Simulation summary

When the protolysis reaction TaI5(g) + (CH3)3CNH2(g) → Ta((CH3)3CNH)I4(g) + HI(g) is calculated with ωB97M-V//ωB97X-D3(BJ) (remark: this method missed its lab check on activation energies), the 298 K activation enthalpy for the singlet channel measured from the separated-reactant asymptote is 34.1 kJ mol⁻¹.
When the O atom (of those within 4 Å) whose 1s level changes most at interstitial H (charge -1) in a-In-Zn-O (cation ratio In:Zn = 1:3) is calculated with HSE06 on r2SCAN geometries (remark: such values missed their lab check; a learned potential made the glass; some sites may ionize in a larger cell; some sites aren't minima in HSE06; some sites include a lasting rearrangement of the glass; most sites probably have a lower form), the ¹⁷O quadrupole coupling constant magnitude C_Q averaged over the 5 sites where the ¹⁷O bonds to 4 Zn is 2.94 MHz.
When BeSe [F-43m, no. 216] (tensile axis ∥ [110], all other σ_ij = 0) is calculated with r²SCAN, the tensile modulus at low strain is 143 GPa.
We ran r2SCAN with HSE06 band edges on Ca replacing Mg (Ca_Mg) in normal spinel Al2MgO4 (growth conditions chosen to minimise the dopant's formation energy, chemical potentials of -0.94 eV (Ca) and -0.46 eV (Mg) referenced to the elements) (remark: not checked against measurements) and found that its formation energy E_f of the defect with charge 0 for a Fermi level at the top of the valence band is 1.19 eV and its defect formation enthalpy with the Fermi energy at midgap is 1.19 eV.
When a single Mg adatom on Si(111), with one Cl on each top Si atom is calculated with HSE06//r2SCAN+rVV10 (remark: the same calculation in r2SCAN+rVV10 missed its lab check on barriers; the adatom is metastable, as it's lower once it enters or rearranges the surface; the program warned about an electronic state), the lowest hopping diffusion barrier is 0.351 eV.
When Tc on Sn's site in rutile SnO2 [P42/mnm] (net spin 1 μB at charge +2 and 2 μB at charge +1) is calculated with HISS (remark: such values missed their lab check), the vertical luminescence energy for conduction-band electron capture, initial defect charge +2 is 2.16 eV, the Franck-Condon photoionization energy for electron release from charge +1 is 3.95 eV, the vertical emission energy for recombination of a valence band hole with the defect in charge state +1 is 0.11 eV and the vertical valence-band-to-defect transition energy, initial charge +2 is 1.89 eV.
When a Zn atom (neighbours O at 1.89, 2.00 and 2.07 Å; H at 1.56 Å; nearest metal Zn at 2.71 Å; 1.56 Å from the defect) at an O vacancy holding one H (charge -1; as H on metal; the missing O was bonded to 2 In and 1 Zn; nearest metals In at 1.8 Å, In at 1.9 Å, Zn at 2.2 Å, Ga at 3.3 Å and Zn at 3.5 Å) in a-InGaZnO4 model prepared by cooling at 3 K/ps is calculated with LAK on r2SCAN geometries (remark: such values missed their lab check; a learned potential made the glass; it may ionize in a larger cell; metals trap two of the electrons, and in HSE06 such forms are almost never as stable as charge +1; the sign means little, as η is near 1), the zinc-67 quadrupolar coupling C_Q is -20.1 MHz and the EFG asymmetry parameter η is 0.92.
We ran optB88-vdW on rev-vdW-DF2 geometries on an ordered monolayer of the amine C18H39N (R-NH2 → RNH2*, R = octadecyl) on bare ZrN(100) (3.82 molecules per nm², 2 per cell) (remark: not checked against measurements; noisy by about 0.05 eV) and found that its work function of the surface without the monolayer is 2.70 eV.
When the Al–Al complex (Al_Hf–Al_Hf) in monoclinic HfO2 (charge -1, spin 1/2, about C1 symmetry, nucleus: Hf with 7 O at 2.09 to 2.24 Å, 3.38 Å from the atom with the most spin) is calculated with r2SCAN on HSE06 geometries (remark: this charge is never the stable one), the site spin magnetisation (Voronoi-cell integration) is -0.003 electrons.
We ran r²SCAN on a Zn atom (bonded to 4 O; to 5 O without the defect; 2.18 Å from the defect) at an O vacancy (charge 0; the missing O was bonded to 2 In and 2 Zn; nearest metals In at 1.5 Å, Zn at 1.8 Å, Zn at 2.2 Å, Ga at 3.0 Å and In at 3.1 Å) in amorphous multicomponent oxide with In, Ga and Zn cations in a mole ratio of 1:1:4 (remark: such values missed their lab check; a learned potential made the glass) and found that its zinc-67 quadrupolar coupling C_Q is -7.1 MHz and its EFG asymmetry parameter η is 0.67.
When O interstitial near the amorphous HfO2/amorphous InGa3Zn2O8 interface (5.9 Å into the amorphous InGa3Zn2O8 from interface 1, bonded to 1 Ga + 1 O + 1 Zn at charge 0, bonded to 3 Ga at charge -2) is calculated with TASK (remark: one site in one model; a metastable level in HSE06; the defect moves or rebonds away from this site; its depth differs with its charge; the same calculation in HSE06 missed its lab check), the E_t − E_v (0/-1), a-InGa3Zn2O8 is 1.07 eV.
We ran r2SCAN molecular dynamics on the recoil ejection of SiF2(OH) from the surface of amorphous SiO2 bearing free OH, reconstructed and then loaded with 5.5 HF per square nanometre (one run with SiF2(OH) recoiling as a unit at an initial 14.24 eV along the outward normal, bound to the surface by 1 Si–O bond, its Si starting 1.40 Å below the uppermost atom, 1.45 nm² supercell at 0 K) (remark: a learned potential made the glass) and found that its largest force drawing SiF2(OH) back toward the surface is 5.66 eV/Å, its distance risen by the SiF2(OH) when the restoring force peaks is 1.30 Å, its polar emission angle of SiF2(OH) on clearing the surface is 40 degrees, its in-plane COM kinetic energy of the outgoing SiF2(OH) as it escapes the surface is 0.51 eV, its internal (rotational + vibrational) kinetic energy of the ejected SiF2(OH) as it comes clear is 0.33 eV and its slab KE as the SiF2(OH) fragment clears the surface is 3.39 eV.
We ran HSE06 ΔSCF on a Si atom (bonded to 1 O at 1.63 Å and 3 Si at 2.35 to 2.43 Å; 3.5 Å from the defect's centre; 0.7 Å into the Si from the interface) at an O vacancy with added 2 H (charge +2; 1.0 Å into the amorphous Al2O3 from the interface) in a stack of Al2O3 on Si(001) (remark: atoms' shifts narrowly missed their lab check; one small model of the interface; includes a wider rearrangement of the stack; the passivant doesn't stay bonded at the defect; the frozen core made Si's shifts 12% too large in test molecules) and found that its BE(Si 2p) − mean BE(Si 2p inside defect-free Si) is 0.88 eV.
We ran HSE06 on Ir replacing Al (Ir_Al) in AlN (total magnetization (μB): 2 for q = 0, 3 for q = -1) (remark: such values missed their lab check) and found that its FWHM at 0 K of the luminescence from electron capture by a centre of charge 0 is 0.45 eV and its 0 K emission peak width (FWHM) for capture of a VBM hole by the -1 charge state is 0.43 eV.
When CH3CH2I on Cp-precovered Ru(0001) (1.9 Cp/nm²) (in-plane cell area 1.59 nm²) is calculated with rev-vdW-DF2, the Bader charge on the adsorbate (net) is 0.01 e, the change in surface work function after adsorption is -0.31 eV and the largest harmonic frequency of the adsorbed species is 3036 1/cm.
When NiGe [Pnma, no. 62] (MnP-type phase, cell edges b < a < c, stretched along [100] with zero transverse and shear stresses) is calculated with r²SCAN, the true tensile stress at 15% strain is 11.1 GPa, the true tensile stress at 17.5% strain is 12.6 GPa, the true tensile stress at 20% strain is 13.8 GPa, the true tensile stress at 22.5% strain is 14.5 GPa, the true tensile stress at 24% strain is 14.6 GPa and the true tensile stress at 25% strain is 14.6 GPa.